First-principles data

When an O atom (bonded to 1 Ga and 3 Zn; 2.96 Å from the defect) at an O vacancy holding one H (charge +1; as H on metal; the missing O was bonded to 2 Ga and 2 Zn; nearest metals Ga at 1.8 Å, Ga at 1.9 Å, Zn at 2.5 Å, Zn at 2.7 Å and Zn at 3.3 Å) in a-In–Ga–Zn–O with cation ratio In:Ga:Zn = 1:1:4 is calculated with r²SCAN (remark: not checked against measurements; a learned potential made the glass; includes a lasting rearrangement of the glass; without the cell's charged background, about 0.2 eV higher per unit of positive charge; with the core hole its sign may differ), the initial-state O 1s binding-energy shift (relative to its element's mean in the defect-free film) is 0.51 eV and the initial-state O 1s binding-energy shift (relative to the same atom without the defect) is 0.03 eV.

We ran r²SCAN on an O atom (bonded to 3 Ga; 3.34 Å from the defect) at an O vacancy (charge +2; the missing O was bonded to 2 Ga; nearest metals Ga at 2.5 Å, Ga at 2.9 Å, Ga at 3.2 Å, Ga at 3.4 Å and Ga at 3.6 Å) in amorphous Ga2O3 (remark: not checked against measurements; a learned potential made the glass; includes a lasting rearrangement of the glass; without the cell's charged background, about 0.2 eV higher per unit of positive charge; with the core hole its sign may differ) and found that its initial-state O 1s binding-energy shift (relative to its element's mean in the defect-free film) is 0.74 eV and its initial-state O 1s binding-energy shift (relative to the same atom without the defect) is -0.16 eV.

We ran r²SCAN on an O atom (bonded to 2 Ga and 1 Zn; 3.70 Å from the defect) at interstitial H (charge -1; as a hydroxyl; nearest metals Ga at 2.4 Å, Zn at 2.4 Å, Zn at 2.5 Å, Ga at 3.0 Å and Ga at 3.4 Å) in a-Ga-Zn-O (cation ratio Ga:Zn = 2:1) (remark: not checked against measurements; a learned potential made the glass; metals trap two of the electrons; includes a lasting rearrangement of the glass; without the cell's charged background, about 0.2 eV higher per unit of positive charge; with the core hole its sign may differ) and found that its initial-state O 1s binding-energy shift (relative to its element's mean in the defect-free film) is -0.20 eV and its initial-state O 1s binding-energy shift (relative to the same atom without the defect) is 0.25 eV.

When an O atom (bonded to 4 Zn; 3.44 Å from the defect) at interstitial H (charge +1; as a hydroxyl; nearest metals Zn at 2.4 Å, In at 2.7 Å, In at 2.7 Å, Zn at 2.9 Å and Zn at 3.0 Å) in a-In–Ga–Zn–O with cation ratio In:Ga:Zn = 2:1:3 is calculated with r²SCAN (remark: not checked against measurements; a learned potential made the glass; without the cell's charged background, about 0.2 eV higher per unit of positive charge; with the core hole its sign may differ), the initial-state O 1s binding-energy shift (relative to its element's mean in the defect-free film) is -0.21 eV and the initial-state O 1s binding-energy shift (relative to the same atom without the defect) is 0.10 eV.

When an O atom (bonded to 1 Ga and 3 Zn; 3.09 Å from the defect) at an O vacancy holding one H (charge +1; as H on metal; the missing O was bonded to 4 Zn; nearest metals Zn at 1.7 Å, Zn at 1.9 Å, Zn at 2.1 Å, Zn at 2.4 Å and Zn at 3.4 Å) in a-Ga-Zn-O (cation ratio Ga:Zn = 1:2) is calculated with r²SCAN (remark: not checked against measurements; a learned potential made the glass; without the cell's charged background, about 0.2 eV higher per unit of positive charge; with the core hole its sign may differ), the initial-state O 1s binding-energy shift (relative to its element's mean in the defect-free film) is 0.41 eV and the initial-state O 1s binding-energy shift (relative to the same atom without the defect) is -0.01 eV.

When an O atom (bonded to 1 Ga and 3 Zn; 3.34 Å from the defect) (the lower in shift of 2 such) at interstitial H (charge -1; as a hydroxyl; nearest metals Zn at 2.4 Å, Ga at 2.4 Å, Zn at 2.4 Å, Zn at 2.6 Å and Ga at 3.2 Å) in a-Ga-Zn-O (cation ratio Ga:Zn = 1:1) is calculated with r²SCAN (remark: not checked against measurements; a learned potential made the glass; metals trap two of the electrons; includes a lasting rearrangement of the glass; without the cell's charged background, about 0.2 eV higher per unit of positive charge; with the core hole its sign may differ), the initial-state O 1s binding-energy shift (relative to its element's mean in the defect-free film) is -0.27 eV and the initial-state O 1s binding-energy shift (relative to the same atom without the defect) is -0.08 eV.

When an O atom (bonded to 2 Ga and 2 Zn; 2.94 Å from the defect) at interstitial H (charge +1; as a hydroxyl; nearest metals Zn at 2.4 Å, In at 2.7 Å, In at 2.8 Å, Zn at 2.9 Å and Ga at 3.2 Å) in a-In–Ga–Zn–O with cation ratio In:Ga:Zn = 1:4:1 is calculated with r²SCAN (remark: not checked against measurements; a learned potential made the glass; without the cell's charged background, about 0.2 eV higher per unit of positive charge; with the core hole its sign may differ), the initial-state O 1s binding-energy shift (relative to its element's mean in the defect-free film) is 0.55 eV and the initial-state O 1s binding-energy shift (relative to the same atom without the defect) is 0.18 eV.

We ran r²SCAN on an O atom (bonded to 3 Ga; 2.62 Å from the defect) at interstitial H (charge -1; as H on metal; nearest metals Ga at 1.6 Å, Ga at 2.3 Å, Ga at 2.8 Å, Ga at 2.9 Å and Zn at 3.0 Å) in a-Ga-Zn-O (cation ratio Ga:Zn = 5:1) (remark: not checked against measurements; a learned potential made the glass; usually not the lowest form at this charge; without the cell's charged background, about 0.2 eV higher per unit of positive charge; with the core hole its sign may differ) and found that its initial-state O 1s binding-energy shift (relative to its element's mean in the defect-free film) is 0.37 eV and its initial-state O 1s binding-energy shift (relative to the same atom without the defect) is -0.46 eV.